bare Ru(10-10) slab, tetrakis(dimethylamido)hafnium adsorbed on a full inhibitor layer of (dimethylamino)trimethylsilane (bound by SiMe3(NMe2) → SiC5H14N* + ½ H2; 2.2 per nm²), 0.92 nm² of surface per supercell by r2SCAN+rVV10 (remark: crowded by its periodic images; its electronic state is in doubt; r2SCAN+rVV10's magnetism here may be an artefact; the inhibitors move aside, over an unknown barrier) → minimum interatomic distance between C of the adsorbed molecule and H of the inhibitor layer 2.53 Å, vertical position of the precursor's Hf atom relative to the topmost non-hydrogen atom of the unperturbed layer, positive above 0.9 Å, net QTAIM (Bader) charge of the adsorbed species -0.01 e
clean TiN(100) surface, Mo(CO)6 adsorbed on a full inhibitor layer of ethanethiol (bound by EtSH → C2H5S* + ½ H2; 5.0 per nm²), less one molecule per cell,, surface cell area 1.78 nm², p = 10 Pa by transition-state theory on r2SCAN+rVV10 (remark: not checked against measurements; with estimated vibrations) → log10 θ<sub>eq</sub> of the intact molecule at 250 °C, neglecting reactions -7.7
bare W(110) slab, reaction [C6H6N]* + HfCp2Cl2 → Cl* + [C6H6N]Hf(C5H5)2Cl* (HfCp2Cl2 = dichlorobis(cyclopentadienyl)hafnium) at a full inhibitor layer of aniline (bound by aniline → C6H6N* + ½ H2; 2.7 per nm²), 1.48 nm² of surface per supercell by r2SCAN+rVV10 (remark: an unconfirmed saddle) → reacting Hf–N bond distance at the saddle point 2.86 Å, reacting Hf–Cl bond distance at the saddle point 2.55 Å, reacting Cl–W bond distance at the saddle point 3.55 Å, reacting N–W bond distance at the saddle point 3.58 Å
amorphous HfO<sub>2</sub> surface with an OH density of 6.7 nm⁻², reaction O-H* + Si(nPr)Cl3 → O-Si(nPr)Cl2* + HCl (Si(nPr)Cl3 = trichloro(propyl)silane), 1.19 nm² of surface per supercell by optB88-vdW//r2SCAN+rVV10 (remark: r2SCAN+rVV10 missed its lab check on barriers; a higher saddle may lie on the way; includes a rearrangement of the surface; one patch of a glass that a learned potential made; other bonds change too; the saddle may be that of another motion) → activation barrier relative to the adsorbed state 0.35 eV
bare Cu(111) slab, reaction C6H9* + H2O → BuCCH + OH* at a full inhibitor layer of 1-hexyne (bound by BuCCH → C6H9* + ½ H2; 6.1 per nm²), 1.48 nm² of surface per supercell by rev-vdW-DF2//r2SCAN+rVV10 (remark: r2SCAN+rVV10 missed its lab check on layers' densities and losses; other bonds change too) → overall energy change of reaction from isolated reactants to isolated products 1.41 eV, by-product desorption energy 1.20 eV
OH-terminated α-cristobalite SiO<sub>2</sub>(101) (single silanols, 4.9 OH/nm²), bis(cyclopentadienyl)ruthenium adsorbed, 1.63 nm² of surface per supercell by HSE06-D3(BJ)//r2SCAN+rVV10 (remark: not checked against measurements) → molecular adsorption energy (negative if bound) -0.89 eV